When Hf3S2SeTe3 [R3] is calculated with rev-vdW-DF2 (remark: doubtful: it includes the strain energy of another functional's geometry), the formation energy from the elements is -1.20 eV/atom. When Sc5SnTe5 [C2/m] is calculated with WC (remark: doubtful: it includes the strain energy of another functional's geometry), the formation energy from the elements is -1.15 eV/atom. When GaCsCl3 [P-1] is calculated with PBEsol+D3(BJ) (remark: doubtful: it includes the strain energy of another functional's geometry), the formation energy from the elements is -1.63 eV/atom. When K2Ag2ZrTe4 [C222] is calculated with BLYP, the formation energy from the elements is -0.86 eV/atom. We ran hybrid DFT (HSE06) on KIBr2 [R-3m] and found that its formation energy from the elements is -1.07 eV/atom. When FrK2Ag2AuBi2 [C2/m] is calculated with DFT (r2SCAN), the formation energy from the elements is -0.39 eV/atom. When Sn2AgCu5Sb2 [Pm] is calculated with DFT (PBEsol), the formation energy from the elements is 0.07 eV/atom. We ran DFT (r2SCAN) on Bi6O8ICl [I4/mmm] and found that its formation energy from the elements is -1.32 eV/atom. We ran MACE-MPA-0 (machine-learned potential) on Co5Rh2Ru3 [P3m1] and found that its formation energy from the elements is 0.11 eV/atom. When CdPb2SeTe2 [Imm2] is calculated with DFT (LDA) (remark: doubtful: it includes the strain energy of another functional's geometry), the formation energy from the elements is -0.33 eV/atom. We ran DFT (PBEsol) on Al5Ni2CoRu2 [P4mm] and found that its formation energy from the elements is -0.66 eV/atom. When MoTi4 [I4/m] is calculated with hybrid DFT (HSE06) (remark: doubtful: it includes the strain energy of another functional's geometry), the formation energy from the elements is 0.00 eV/atom. When AlGa2InP4 [P-42m] is calculated with DFT (PBEsol), the formation energy from the elements is -0.38 eV/atom. We ran DFT (r2SCAN) on MgBe7C4 [P-43m] and found that its formation energy from the elements is -0.10 eV/atom. We ran DFT (PBEsol) on LiMgRh8Zn2Ga4 [I4/mmm] and found that its formation energy from the elements is -0.60 eV/atom. When CoV7 [I4/mmm] is calculated with DFT (LDA) (remark: doubtful: it includes the strain energy of another functional's geometry), the formation energy from the elements is -0.08 eV/atom.